First-principles data

compound	system	theory	remark	result
alpha-gallium mononitride	nearest-neighbor B_Ga–Fe_Ga pair, charge 0, C1 symmetry, local vibrational mode: the 6th highest of 7, in a phonon gap	r2SCAN meta-GGA	its lab check passed, but had no case like this	harmonic vibrational frequency 454 cm-1; harmonic LVM frequency for ¹⁰B instead of ¹¹B at the defect B site 458 cm-1
P42/nmc tetragonal polymorph of ZrO2 with 1.56% of the anion sites substituted by N and 1.56% by H	fully relaxed Zr32O62NH supercell	r2SCAN meta-GGA	not checked against measurements	orientationally averaged ε∞ 5.15
Ga interstitial in a-LaAlO3	charge state q = 0, lowest-energy site per supercell, averaged over supercells	HSE06 on r2SCAN geometries	not checked against measurements; a learned potential made the glass; charge or spin leaves the guest in some cells	solution energy referenced to the isolated Ga atom -0.26 eV
dissociation of adsorbed Al(CH3)2Cl into adsorbed Al(CH3)2 and Cl on Al/Sc-terminated Al3Sc(111) with 7.7 preadsorbed Br atoms per nm²	surface cell area 1.16 nm²	r2SCAN+rVV10//rev-vdW-DF2	the same calculation in rev-vdW-DF2 missed its lab check on clean surfaces' barriers; the saddle has no imaginary mode on a rigid slab; any barrier to entering the layer is left out; the saddle is mainly another motion than the bond's breaking	TS energy vs. gas-phase reactant 0.47 eV